First-principles data

Within HSE06 hybrid DFT, MgZn2SeTeS (Cm) (remark: without LO-TO splitting) is found to have an ω_max(Γ) of 351 cm^-1.
Ca2Pt5AuAl4 (Cmmm) (+1.5% uniaxial strain along [001], other dimensions held) was studied in r2SCAN meta-GGA (remark: without LO-TO splitting), where its ω_max(Γ) equals 402 cm^-1.
Ca2Li3Ga (Cm) was studied in PET-OMat-S (machine-learned potential), where its VRH shear modulus G equals 12.01 GPa, its Young's modulus (Voigt–Reuss–Hill average) equals 30.48 GPa, its Poisson's ratio (Voigt–Reuss–Hill average) equals 0.268, its speed of sound (longitudinal, polycrystalline) equals 4.468 km/s, its polycrystalline shear wave velocity equals 2.514 km/s and its Debye temperature ΘD from the average sound velocity equals 285.4 K.
VAl2W3 (P4/mmm) was studied in rev-vdW-DF2, where its calculated bandgap energy equals 0.00 eV.
EuZn2GaSi (I4mm) was studied in PET-OMat-S (machine-learned potential), where its lowest zone-centre optic mode frequency (negative when imaginary) equals 67.69 cm^-1.
P2Se (P2_1/m) was studied in DFT-LDA, where its E_f equals -0.03 eV per atom.
ZrSi3C4 (R3m) was studied in mBEEF, where its harmonic mean of the directional hole effective masses equals 0.700 m₀.
Sc2NbPt6Ni3 (C2/m) was studied in HSE06 hybrid DFT, where its electronic DOS in a window of about ±0.4 eV centered on the Fermi energy equals 0.320 states/eV per atom and its excess enthalpy over a mechanical mixture of P4/mmm ScPt2Ni and P4/mmm NbPt2Ni equals -15.02 meV/atom.
Within r2SCAN meta-GGA, Ti2MoCu (Fm-3m) is found to have a K0 of 165 GPa.
YTiPt4Al2 (P-6m2) was studied in DFT (PBEsol) (remark: without LO-TO splitting), where its ω_max(Γ) equals 337 cm^-1.
Eu4Pt (P2/m) was studied in HSE06 hybrid DFT, where its magnetic moment equals 5.77 μ_B/atom.
CaPtP (I41md) was studied in optB88-vdW, where its electronic DOS in a window of about ±0.2 eV centered on the Fermi energy equals 0.327 states/eV per atom.
Mg2Sc2Cu (I4/mmm) (uniaxially strained by -1% along [100]) was studied in r2SCAN meta-GGA, where its density equals 3.254 g/cc, its mean NN distance equals 2.905 Å, its shortest Mg–neighbor distance in the first coordination shell equals 3.089 Å and its longest Mg–X distance (X = first-shell neighbor) equals 3.273 Å.
InTe (R3m) was studied in r2SCAN+D3(BJ) (remark: without LO-TO splitting), where its ω_max(Γ) equals 206 cm^-1.
Within r2SCAN+rVV10, MgCd3S2Se2 (Pm) is found to have a V/N of 26.0 Å³/atom.
Within HSE06 hybrid DFT, SrCu2SiSe2Te2 (C2) is found to have a calculated minimum direct band gap of 1.928 eV.